Computed values

hybrid DFT (HSE06) gives Be on Ga's site next to Fe on Ga's site in wurtzite GaN (P63mc) (charge 0, spin 3, about C1 symmetry, nucleus: Ga with 4 N at 1.93 to 1.95 Å, 5.52 Å from the atom with the most spin) (remark: a state with opposed spins is lower; not HSE06's ground state) an e²qQ/h for ⁶⁹Ga of 14.3 MHz, an asymmetry of the EFG tensor of 0.21, a net unpaired spin inside the atomic Voronoi polyhedron of -0.005 electrons, a s-projected spin magnetization within the atom's PAW sphere of -0.005 electrons, a p-orbital spin population in the atom's PAW sphere of -0.011 electrons and a d-orbital spin population in the atom's PAW sphere of 0.009 electrons.